[LDA] SnSiS2Se2 (Pm), neutral S vacancy (next to 1 Si and 2 Sn), 24-atom cell, from the pure elements (remark: doubtful: it includes the strain energy of another functional's geometry): formation energy = 1.58 eV
[PBEsol] Pd4GeSi (P-6), neutral Si vacancy (site 1 of 2), 36-atom cell, from the pure elements: formation energy = 3.26 eV
[PET-OMat-S (machine-learned potential)] GaAl4PAs4 (R3m), neutral As vacancy (site 2 of 4), 40-atom cell, from the pure elements: formation energy = 3.02 eV
[WC] Ag₂GaAlS₄ (#82), neutral Ag antisite on the S site, 32-atom cell, from the pure elements (remark: doubtful: it includes the strain energy of another functional's geometry): formation energy = 3.69 eV